Computed values

We ran HSE06 on HfOZr [P3m1] and found that its DOS within ~0.2 eV of EF is 0.206 states/eV per atom, its mean Fermi speed is 7.378 10⁵ m/s, its Voigt–Reuss–Hill shear modulus is 113.0 GPa, its VRH-averaged elastic modulus E is 280.9 GPa, its C11 is 334.9 GPa and its C12 is 99.38 GPa.

When Mo₃Ti [P4/mmm] is calculated with vdW-DF2, the DOS within ~0.2 eV of EF is 0.891 states/eV per atom and the mean Fermi speed is 5.031 10⁵ m/s.

When Co₃Fe₂Ge [P3̄m1] (-3% [0001] uniaxial strain) is calculated with HSE06, the DOS within ~0.2 eV of EF is 0.111 states/eV per atom, the spin polarisation of the electronic states near the Fermi level is 99.93 %, the maximum local spin moment is 3.313 Bohr magnetons, the energy relative to the unstrained structure is 13.19 meV per atom and the uniaxial stress (tension positive) is -12.25 GPa.

When CuGa₃Mg₃Pt₂ [P6̄2m] is calculated with HSE06 (remark: doubtful), the DOS within ~0.2 eV of EF is 0.337 states/eV per atom.

When CaCd₂Sn₂Sr [P3m1] (with the lattice vectors of SrCaZn₂Sn₂) is calculated with PBEsol, the DOS within ~0.2 eV of EF is 0.092 states/eV per atom.

We ran r²SCAN on AgBaCu [P6̄m2] and found that its DOS within ~0.2 eV of EF is 0.415 states/eV per atom, its mean Fermi speed is 5.629 10⁵ m/s, its unscreened plasma energy averaged over polarisation directions is 4.058 eV, its bare in-plane plasma frequency ωp,ab is 4.391 eV, its bare c-axis plasma frequency ωp,c is 3.292 eV and its directionally averaged resistivity–mean free path product is 21.76 10⁻¹⁶ Ω m².

When MoSi₂V₂ [P4/mbm] is calculated with rMS-RPBEl, the DOS within ~0.2 eV of EF is 0.757 states/eV per atom.

When Al₂InZr [I4̄m2] is calculated with WC, the DOS within ~0.2 eV of EF is 0.329 states/eV per atom and the mean Fermi speed is 6.262 10⁵ m/s.

When UNI [P4/nmm] is calculated with rVV10+SOC (remark: doubtful), the DOS within ~0.2 eV of EF is 0.980 states/eV per atom.

We ran HSE06 on GeNiPd [P4/nmm] and found that its DOS within ~0.2 eV of EF is 0.133 states/eV per atom.

We ran PBEsol on AsBiSc₂ [R3̄m] and found that its DOS within ~0.2 eV of EF is 0.273 states/eV per atom, its mean Fermi speed is 5.713 10⁵ m/s, its Voigt–Reuss–Hill shear modulus is 39.06 GPa, its VRH-averaged elastic modulus E is 100.4 GPa, its C11 is 123.3 GPa and its C12 is 45.88 GPa.

We ran LDA on Zr2Pt2GaAl [P-6m2] and found that its DOS within ~0.2 eV of EF is 0.599 states/eV per atom.

When BaRu₂Sn₂ [I4/mmm] is calculated with r2SCAN+rVV10, the DOS within ~0.2 eV of EF is 0.375 states/eV per atom.

We ran MS2 on PdTa [P4/mmm] and found that its DOS within ~0.2 eV of EF is 0.737 states/eV per atom and its mean Fermi speed is 5.139 10⁵ m/s.

We ran WC on AlB2-type TiB2 [P6/mmm] (-2.25% uniaxial strain along [11-20], other dimensions held) and found that its DOS within ~0.2 eV of EF is 0.133 states/eV per atom.

When RuO2 [P42/mnm] (+1% biaxial strain in the (110) plane) is calculated with r2SCAN-L, the DOS within ~0.2 eV of EF is 0.559 states/eV per atom.

We ran r2SCAN+D3(BJ) on Te₂Zr [R3̄m] and found that its DOS within ~0.2 eV of EF is 0.215 states/eV per atom.

We ran HSE06 on NbPt2 [I4/mmm] and found that its DOS within ~0.2 eV of EF is 0.346 states/eV per atom, its mean Fermi speed is 5.996 10⁵ m/s, its Voigt–Reuss–Hill shear modulus is 86.70 GPa, its VRH-averaged elastic modulus E is 234.4 GPa, its C11 is 323.3 GPa and its C12 is 272.1 GPa.

We ran PBEsol on 1T-PtTe₂ ((0001) plane strained biaxially by -2.4%, remaining dimensions unchanged) and found that its DOS within ~0.2 eV of EF is 0.436 states/eV per atom, its mean Fermi speed is 6.192 10⁵ m/s, its energy relative to the unstrained structure is 19.99 meV per atom and its mean in-plane stress σ∥ (positive = tensile) is -5.801 GPa.

We ran SCAN on Ta2WCN2 [Amm2] and found that its DOS within ~0.2 eV of EF is 0.068 states/eV per atom.

We ran PBEsol on BiOSr₃ [Pm3̄m] and found that its DOS within ~0.2 eV of EF is 0.560 states/eV per atom, its Voigt–Reuss–Hill shear modulus is 23.01 GPa, its VRH-averaged elastic modulus E is 58.29 GPa, its C11 is 68.65 GPa, its C12 is 28.10 GPa and its C44 is 25.04 GPa.

We ran PBEsol on TiPd2Zn [I4/mmm] and found that its DOS within ~0.2 eV of EF is 0.685 states/eV per atom, its mean Fermi speed is 1.766 10⁵ m/s, its Voigt–Reuss–Hill shear modulus is 65.10 GPa, its VRH-averaged elastic modulus E is 174.2 GPa, its C11 is 217.2 GPa and its C12 is 168.8 GPa.

When CuNb₃ [Pm3̄n] is calculated with r²SCAN, the DOS within ~0.2 eV of EF is 1.334 states/eV per atom, the Voigt–Reuss–Hill shear modulus is 68.11 GPa, the VRH-averaged elastic modulus E is 181.1 GPa, the C11 is 311.1 GPa, the C12 is 110.2 GPa and the C44 is 52.26 GPa.

When Ag₂LaPt₃ [Cmmm] (with the lattice vectors of LaRh₂Pt₃) is calculated with HSEsol, the DOS within ~0.2 eV of EF is 0.339 states/eV per atom.